Simulation summary

1. Ag2Mo2O7 (P-1): DFT (r2SCAN) (remark: doubtful) mean electron mass 2.10 m_e
2. Au2CdGeS4 (Pmn21), (100) plane strained biaxially by +1.6%, remaining dimensions unchanged: DFT-PBEsol mean electron mass 0.42 m_e
3. C6H8Cl6Cu2N4 (P-1), -0.8% (001) biaxial strain: r2SCAN+D3(BJ) (remark: not the ground state; doubtful) mean electron mass 2.85 m_e
4. Be2STe (I-42d): TASK (remark: doubtful) mean electron mass 0.34 m_e
5. C5FeO5 (C2/c): HSE06+D3 mean electron mass 3.74 m_e
6. C2H6Hg (P21/c): DFT (r2SCAN) mean electron mass 0.85 m_e
7. Cs4Ag2AsBi (Amm2): hybrid DFT (HSE06) mean electron mass 0.23 m_e
8. BaAl2ZrO6 (R-3): LDA+U mean electron mass 0.59 m_e
9. MgZnSeTe (Cc): DFT-PBEsol mean electron mass 0.13 m_e
10. C7H4Br2Se (P21/m): DFT (LDA) (remark: doubtful) mean electron mass 1.35 m_e
11. calcium metavanadate (C2/m), [010] axis strained by -1.5%, remaining dimensions unchanged: DFT (LDA) (remark: doubtful) mean electron mass 2.03 m_e
12. WO3 (Pbcn): DFT-PBEsol mean electron mass 0.36 m_e; vs experimental value: WO3 (P21/c): electron mass = 0.9 m_e (298 K, approximate value)